First-principles data

| compound | space group | system | method | remark | result |
|---|---|---|---|---|---|
| HfO2(001) (monoclinic, clean surface) | - | ordered monolayer of the phosphonic acid C6H2F5O3P (R-PO(OH)2 → RPO3H* + H*, R = pentafluorophenyl, H* on a surface anion), coverage 2.53 molecules nm⁻², 2 per surface cell | rev-vdW-DF2 | this kind of calculation missed its lab check; such changes were mostly too negative; the surface may rebuild to a lower form; protons moved, so the layer isn't quite the equation's product; includes a rearrangement of the surface | change in work function after coating, taken as the vacuum-level step with band bending neglected -1.04 eV |
| α-cristobalite SiO2(101) with 4.9 F per nm², then modified (O replaced by 2 F: 0.6 per nm²) | - | recoil ejection of Si from the surface, kick along the outward normal to the Si atom and not to its ligands, which has 2 Si-O and 2 Si-F bonds to the surface or its ligands and lies 1.00 Å below the highest atom, 1.63 nm² cell at 0 K, one trajectory after a recoil of 20.26 eV, the departing fragment being the kicked atoms with any ligands that hung on them, less any that have broken away | r²SCAN molecular dynamics | - | backward pull on the departing fragment at 11.41 fs 5.03 eV/Å; backward pull on the departing fragment at 25.78 fs 2.18 eV/Å; backward pull on the departing fragment at 42.79 fs 1.47 eV/Å; backward pull on the departing fragment at 61.05 fs 0.83 eV/Å; backward pull on the departing fragment at 80.34 fs 0.21 eV/Å |
| zinc-blende ZnS(110) surface with one H2S for every top-layer Zn, a third of them dissociated into SH and H | - | O atom (in HO2; bonded to O, and to S of the surface) of reacted O3 (split into HO2 (with H from the slab, on S) and HOS (with SH from the slab, on Zn)), 0.82 nm⁻² coverage | HSE06 ΔSCF on r²SCAN+rVV10 geometries | its lab check passed, but had no case like this; the surface is metastable, as it has a lower form; other products may be lower; less sure, as electrons probably drifted into a level that the hole pulls down | binding energy E_b of the oxygen 1s level with respect to the vacuum level of the surface without adsorbates (calibrated to one measured line) 539.57 eV |
| amorphous In-Ga oxide (In:Ga = 1:2) | - | In atom (neighbours O at 2.05, 2.11, 2.17, 2.17 and 2.24 Å; nearest metal Ga at 3.13 Å), defect-free, quenched sample 6 | r²SCAN ΔSCF | not checked against measurements; a learned potential made the glass | In 3d BE shift vs. mean In BE of the defect-free film 0.20 eV |
| WF6* + AlH2* → WF5* + AlH2F* on W(110) | - | - | harmonic transition-state theory on RPBE//rev-vdW-DF2 | an adsorbed state has a lower form, perhaps behind a barrier; the path may rise further; only an estimate, as no saddle converged | log10 of the forward rate coefficient in s⁻¹ per surface site at 200 °C, for unit coverages of the reactants 7.1; log10 of the forward rate coefficient in s⁻¹ per surface site at 300 °C, for unit coverages of the reactants 8.0; log10 of the forward rate coefficient in s⁻¹ per surface site at 400 °C, for unit coverages of the reactants 8.7 |
| Si (elemental silicon) | Fd-3m, cubic | Zr_i at the core of the undissociated screw dislocation, Burgers vector 1/2⟨110⟩, line along ⟨110⟩, core structure: glide set, reconstructed with a double period, one defect per 15.4 Å of line | r²SCAN | this method missed its lab check | binding energy to the dislocation (positive = attractive) for a mid-gap Fermi level, charge state 0 at the core and +1 in the bulk 1.73 eV; defect–dislocation interaction energy at defect charge q = +1, with attraction counted as positive 1.51 eV; defect–dislocation interaction energy at defect charge q = 0, with attraction counted as positive 1.98 eV |
| reaction Hacac* → acac* + H* on Al/Cu-terminated θ-CuAl2(101) | - | Hacac: acetylacetone (enol), acac: acetylacetonate | harmonic transition-state theory on r²SCAN+rVV10//rev-vdW-DF2 | the same calculation in rev-vdW-DF2 missed its lab check on barriers | log₁₀ of the forward rate constant k_f (s⁻¹) at 200 °C 11.5; log₁₀ of the forward rate constant k_f (s⁻¹) at 300 °C 11.9; log₁₀ of the forward rate constant k_f (s⁻¹) at 400 °C 12.2; common logarithm of the rate constant of the back reaction in s⁻¹ per site, at 300 °C and unit coverages 0.4; log10 of the fraction of gas-phase collisions with the surface that lead to reaction at 300 °C 0.0 |
| orthorhombic (Pca2_1) Hf0.5Zr0.5O2(001) ferroelectric capacitor with W(110) electrodes at zero bias | - | 8 cation planes thick, ordered alloy, bcc W strained to fit the film, abrupt single-domain model, polarization counted from cubic fluorite, with Sr in place of all the outermost cations and 1 O removed for each outermost cation at its top interface | PBEsol on r²SCAN+rVV10 geometries | not checked against measurements | ΔΦ_Bn (mean of top and bottom interfaces, up minus down polarization) 0.63 eV |
| H-covered Ru(0001) (θ = 1 ML, fcc sites) | - | surface Ru atom (bonded to 2 H and 9 Ru; level with the adsorbate-free surface's top heavy atom) beside reacted SiH2(NEt2)2 (turned into C8H23N2Si (with H from the slab, on Ru)), 0.63 nm⁻² coverage | PBEsol ΔSCF on r²SCAN+rVV10 geometries | its lab check passed, but had no case like this; other products may be lower | E_B(Ru 3d5/2) (E_F = 0, calibrated to one experimental line) 279.67 eV; Ru 3d5/2 binding energy shift relative to the substrate peak -0.32 eV |
| a-In-Ga-O (cation ratio In:Ga = 1:1) | - | O atom (bonded to 2 In and 1 Ga; 3.18 Å from the defect) at an O vacancy (charge +2; the missing O was bonded to 1 In and 2 Ga; nearest metals Ga at 1.8 Å, Ga at 2.3 Å, In at 2.5 Å, In at 3.1 Å and In at 3.4 Å) | HSE06 on r²SCAN geometries | such values missed their lab check; a learned potential made the glass; the sign means little, as η is near 1 | electric quadrupole coupling constant C_Q of the O-17 nucleus -4.73 MHz |
| a-In-Ga-O (cation ratio In:Ga = 3:1) | - | In atom (bonded to 6 O; 3.48 Å from the defect) at an O vacancy holding one H (charge +1; as H on metal; the missing O was bonded to 3 In and 1 Ga; nearest metals In at 2.0 Å, In at 2.1 Å, Ga at 2.1 Å, In at 2.7 Å and Ga at 3.7 Å) | HSE06 on r²SCAN geometries | such values missed their lab check, which had only other elements; a learned potential made the glass | ¹¹⁵In C_Q -158 MHz |
| a-In–Ga–Zn–O with cation ratio In:Ga:Zn = 1:2:1 | - | O atom (bonded to 2 In and 1 Zn at 2.04 to 2.15 Å), no defects, quench #5 | HSE06 on r²SCAN geometries | such values missed their lab check; a learned potential made the glass | electric quadrupole coupling constant C_Q of the O-17 nucleus -2.98 MHz |
| uncovered (100) face of Si0.5Ge0.5, reconstructed into asymmetric dimers with primitive (2×2) periodicity | - | C atom (in C5MoO5; bonded to O and Mo; one of 5 alike) of reacted Mo(CO)6 (split into C5MoO5 (on Ge and Si) and CO (on Si)), 0.82 nm⁻² coverage | r²SCAN ΔSCF on r²SCAN+rVV10 geometries | not checked against measurements; one random arrangement of the alloy; other products may be lower | initial-state part of the C 1s shift (relative to C bonded to O and Mo in gaseous hexacarbonylmolybdenum) 0.07 eV |
| a shorted capacitor of tetragonal (P4mm) PbZr0.5Ti0.5O3 (001) between TiN(001) electrodes | - | 16 cation planes thick, ending in (Zr,Ti)O2 below and PbO above, ordered alloy, rock-salt TiN strained to fit the film, abrupt single-domain model, polarized away from the top interface | PBEsol on r²SCAN+rVV10 geometries | not checked against measurements; the electrode is strained by up to 5.5%; sensitive to spin; carriers spilled into the film in r2SCAN+rVV10, so barriers and fields reflect a pinned band edge, not the interface | out-of-plane electric field in the film (negative when opposite to the polarization) -1.0 MV/cm |
| diamond(111), with one H on each top C atom, after adsorbing 2.3 HF per nm² | - | removal of one surface atom as CF2(g), 0.88 nm² supercell | HSE06//r²SCAN+rVV10 | not checked against measurements; a rebuilt layer, which a real surface needn't reach; an upper bound | removal energy at the easiest site found, with any ligands taken from the surface 5.97 eV |
| surface step CH2NH* → CH2* + NH* on Al-terminated ZrAl3(110) with the D0₂₃ structure | - | - | harmonic transition-state theory on optB88-vdW//rev-vdW-DF2 | the same calculation in rev-vdW-DF2 missed its lab check on barriers | log₁₀ of the forward rate constant k_f (s⁻¹) at 200 °C 3.8; log₁₀ of the forward rate constant k_f (s⁻¹) at 300 °C 5.5; log₁₀ of the forward rate constant k_f (s⁻¹) at 400 °C 6.8; common logarithm of the rate constant of the back reaction in s⁻¹ per site, at 300 °C and unit coverages -7.6; log10 of the fraction of gas-phase collisions with the surface that lead to reaction at 300 °C 0.0 |